Simulation summary

Crystal  Symmetry  System  Theory  Remark  Result
monoclinic NiPd2PtSi2  P2_1/m  4:4 superlattice  GGA-PBEsol  doubtful: the k-mesh, or the interpolation on it, may be too coarse  density of states within about 0.4 eV of the Fermi level 0.226 states/eV per atom
tetragonal Al2GeLaZn  I4mm  -  r²SCAN  -  density of states within about 0.4 eV of the Fermi level 0.429 states/eV per atom
tetragonal Cu2HgS4Sb  I-42m  -  GGA-PBEsol  doubtful: the average over energy may be far from the value at the Fermi level itself, and can even change the other way  density of states within about 0.4 eV of the Fermi level 0.323 states/eV per atom
monoclinic Au5Cu5Sn2  P2  1:1 superlattice  LDA  -  density of states within about 0.4 eV of the Fermi level 0.292 states/eV per atom
tetragonal NbPdTa  P4/mbm  1:1 superlattice  r²SCAN  -  density of states within about 0.4 eV of the Fermi level 0.868 states/eV per atom
hexagonal GdH3 (gadolinium trihydride)  P6_3/mmc  -  OFR2  -  density of states within about 0.4 eV of the Fermi level 0.034 states/eV per atom; spin polarisation near the Fermi level 34.29 %; largest spin moment on one atom 6.666 μB
tetragonal Co3Ni  P4/mmm  -  GGA-PBEsol  -  density of states within about 0.4 eV of the Fermi level 1.121 states/eV per atom; spin polarisation near the Fermi level -62.32 %; largest spin moment on one atom 1.675 μB
monoclinic Hf2Se3Te3Ti2  Pm  1:1 superlattice  TASK  -  density of states within about 0.4 eV of the Fermi level 0.544 states/eV per atom
tetragonal GeZr2  I4/mcm  -  HSE06  -  density of states within about 0.4 eV of the Fermi level 0.391 states/eV per atom
hexagonal GeHfRu  P-6m2  -  HSE06  -  density of states within about 0.4 eV of the Fermi level 0.453 states/eV per atom
tetragonal Ga2IrLi2Ni2Ru  P-4m2  1:1 superlattice  r²SCAN  -  density of states within about 0.4 eV of the Fermi level 0.573 states/eV per atom
orthorhombic GeS4Sc6Si  Pmmm  1:1 superlattice  LDA  -  density of states within about 0.4 eV of the Fermi level 0.340 states/eV per atom
hexagonal B2Ir3Pu  P6/mmm  -  PBEsol+SOC  -  density of states within about 0.4 eV of the Fermi level 0.837 states/eV per atom; largest spin moment on one atom 4.754 μB; largest orbital moment on one atom, in size 2.942 μB
tetragonal Ir4Y3Zr  P4/mmm  -  MS2  -  density of states within about 0.4 eV of the Fermi level 0.460 states/eV per atom
tetragonal Co6NiPt  P4/mmm  1:1 superlattice  HSE12  -  density of states within about 0.4 eV of the Fermi level 0.369 states/eV per atom; spin polarisation near the Fermi level -49.05 %; largest spin moment on one atom 2.145 μB
Heusler AlFe2Ti  -  -  r²SCAN  -  density of states within about 0.4 eV of the Fermi level 0.778 states/eV per atom; spin polarisation near the Fermi level -79.47 %; largest spin moment on one atom 0.783 μB
TiNb  Pmmn  -  GGA-PBEsol  -  density of states within about 0.4 eV of the Fermi level 1.641 states/eV per atom
orthorhombic Al5Co3GeRu3  Cmmm  2:2 superlattice  GGA-PBEsol  -  density of states within about 0.4 eV of the Fermi level 0.582 states/eV per atom; spin polarisation near the Fermi level 1.12 %; largest spin moment on one atom 0.087 μB
LaV2Si2C  P4/mmm  -  r²SCAN  -  density of states within about 0.4 eV of the Fermi level 0.614 states/eV per atom
marcasite-type ruthenium dinitride  -  -  r²SCAN  -  density of states within about 0.4 eV of the Fermi level 0.437 states/eV per atom; shear modulus (Hill average) 179.5 GPa; Young's modulus (Hill average) 451.4 GPa; Poisson's ratio (Hill average) 0.257; longitudinal speed of sound in a polycrystal 8.309 km/s; transverse speed of sound in a polycrystal 4.749 km/s
MoPt2-type VPt2  Immm  -  HSEsol+SOC  -  density of states within about 0.4 eV of the Fermi level 0.493 states/eV per atom
monoclinic CoPdPt6Si4  Pm  -  HSE06  -  density of states within about 0.4 eV of the Fermi level 0.211 states/eV per atom
tetragonal AlCu2FeS4  I-4  -  GGA-PBEsol  -  density of states within about 0.4 eV of the Fermi level 0.499 states/eV per atom; spin polarisation near the Fermi level -16.16 %; largest spin moment on one atom 3.221 μB
orthorhombic Ir4LiMgSn4  Pmm2  1:1 superlattice  GGA-PBEsol  -  density of states within about 0.4 eV of the Fermi level 0.416 states/eV per atom